ScZrRuCo (P4mm), +2.4% biaxial strain in the (100) plane, other dimensions held | r²SCAN | lowest zone-centre optic mode frequency (negative when imaginary) 112.8 cm^-1
SnGe7 (P3m1) | r²SCAN | formation enthalpy 0.05 eV/atom
Au2In3Sb (R3m) | PET-OMAD-S (machine-learned potential) | Hill shear modulus 7.23 GPa | Young's modulus (Voigt–Reuss–Hill average) 20.98 GPa | elastic constant C11 82.12 GPa | elastic constant C12 68.57 GPa | elastic constant C13 64.28 GPa | elastic constant C33 79.79 GPa
Ca2MgB2O6 (C2/m) | PBEsol+D3(BJ) (remark: doubtful: it includes the strain energy of another functional's geometry) | formation enthalpy -2.98 eV/atom
Bi3Tl3Se2STe3 (Cm) | HSE | calculated E_gap 0.89 eV
GaAl2PAs2 (I-4m2) | GGA-PBEsol | elastic constant C13 56.77 GPa | elastic constant C33 113.8 GPa | elastic constant C44 55.02 GPa | Poisson's ratio from the Hill-averaged bulk and shear moduli 0.264 | empirically estimated Vickers hardness 6.468 GPa | longitudinal wave velocity of the polycrystalline aggregate 5.899 km/s
Ba2Cu2STeSe (Cm), +1% biaxial strain in the (001) plane | r²SCAN | energy relative to the unstrained structure 1.081 meV/atom | average in-plane normal stress (+ tensile, − compressive) 0.650 GPa
InGaAlN3 (Cm), +1.6% biaxial strain in the (010) plane | SevenNet-0 (machine-learned potential) | energy relative to the unstrained structure 6.858 meV/atom | average in-plane normal stress (+ tensile, − compressive) 5.348 GPa